Computed values

amorphous Ga2O3, Ga atom (with a share of the trapped electrons; neighbours O at 1.85, 1.88 and 1.92 Å; nearest metal Ga at 2.42 Å; 2.95 Å from the defect) at interstitial H (charge -1; as a hydroxyl; nearest metals Ga at 2.4 Å, Ga at 2.5 Å, Ga at 2.8 Å, Ga at 3.0 Å and Ga at 3.0 Å) | DFT (r2SCAN) (remark: a learned potential made the glass; metals trap two of the electrons; includes a lasting rearrangement of the glass) | additional s electron count in the atom's sphere compared with its defect-free value 0.09
amorphous InZnO_x (In/Zn = 1/1), In atom (with a share of the trapped electrons; neighbours O at 2.13, 2.18, 2.18 and 2.31 Å; nearest metal In at 2.78 Å; 2.52 Å from the defect) at interstitial H (charge -1; as a hydroxyl; nearest metals In at 2.5 Å, In at 2.5 Å, In at 2.7 Å, Zn at 2.8 Å and In at 2.9 Å) | DFT (r2SCAN) (remark: a learned potential made the glass; it may ionize in a larger cell; metals trap two of the electrons, and in HSE06 such forms are almost never as stable as charge +1) | additional s electron count in the atom's sphere compared with its defect-free value 0.16